Ir4Tc (121) (I4/m, #87) / r²SCAN / surface energy σ 2.59 J/m^2
GdO16V4Y3 (011) (C222, #21) / r2SCAN+U / surface energy σ 0.63 J/m^2
MoN2Ti (20-21) (P63/mmc, #194) / r²SCAN / surface energy σ 2.22 J/m^2
stannite Cu2SiTe4Zn (001) (I-42m, #121) / r2SCAN+rVV10 (remark: may be polar) / surface energy σ 1.07 J/m^2
Co2La3Sn6Tl (151) (Cmmm, #65) / r2SCAN+rVV10 / surface energy σ 0.98 J/m^2
Mo (211) / r²SCAN / surface energy σ 3.13 J/m^2; vs measured: Mo (bcc, Im-3m): mean surface energy 2.2 J/m²
Hf2ZrGe2 (P4/mbm), (110) surface / r²SCAN / surface energy σ 2.08 J/m^2
BaSrZrNbO6 (F-43m), (210) surface / r²SCAN / surface energy σ 1.42 J/m^2
Mo4Sc3 (0001) (R-3m, #166) / r²SCAN / surface energy σ 1.76 J/m^2
α-AgSbS2 (C2/c), (110) surface / r2SCAN+rVV10 / surface energy σ 0.47 J/m^2
Cl6PdS2 (1-10) (P-1, #2) / r2SCAN+rVV10 / surface energy σ 0.16 J/m^2
Al9BO19Si2 (010) (Cm, #8) / r²SCAN / surface energy σ 2.04 J/m^2
spinel Cr2MnO4 (100) / r2SCAN+U (remark: may be polar) / surface energy σ 1.99 J/m^2
BaZnGeSe4 (Ama2), (110) surface / r²SCAN / surface energy σ 0.30 J/m^2
OsPa2 (211) (I4/mcm, #140) / r2SCAN+rVV10 / surface energy σ 1.91 J/m^2
Gd3GaO (Pm-3m), (111) surface / r²SCAN / surface energy σ 1.09 J/m^2
AsHfTa (112) (Pnma, #62) / r²SCAN / surface energy σ 1.94 J/m^2
Sb3Se2 (R-3m), (01-12) surface / r2SCAN+rVV10 / surface energy σ 0.23 J/m^2
Gd2Cu2As3O (P4/nmm), (103) surface / r²SCAN / surface energy σ 0.94 J/m^2
O5Sr2Zn3 (011) (Immm, #71) / r²SCAN (remark: may be polar) / surface energy σ 1.46 J/m^2
AlGeO5Y (201) (Pbam, #55) / r²SCAN / surface energy σ 1.45 J/m^2
lapieite (CuNiS3Sb), (001) surface, spin polarisation off / r²SCAN / surface energy σ 0.32 J/m^2
As2Mg (101) (I4122, #98) / r²SCAN / surface energy σ 0.74 J/m^2
ordered W0.75Mo0.25 (111) (Fm-3m, #225) / r²SCAN / surface energy σ 3.63 J/m^2
As2S5 (100) (P21/c, #14) / r²SCAN / surface energy σ 0.03 J/m^2
AgBiPd3 (101) (P21/m, #11) / r2SCAN+rVV10 / surface energy σ 1.33 J/m^2
Cu4TiTe4 (I-42m), (001) surface / r2SCAN+rVV10 / surface energy σ 0.64 J/m^2
AlFe6Ga2 (010) (C2/m, #12) / r²SCAN / surface energy σ 1.66 J/m^2
Pb2Mn2CrO9 (P-1), (001) surface / r2SCAN+U / surface energy σ 0.23 J/m^2
La3Si3Zn (130) (Cmcm, #63) / r²SCAN / surface energy σ 0.93 J/m^2
O6SbTlW (013) (Ima2, #46) / r2SCAN+rVV10 / surface energy σ 1.10 J/m^2
O13Sc2Zr5 (0001) (R3, #146) / r²SCAN / surface energy σ 1.08 J/m^2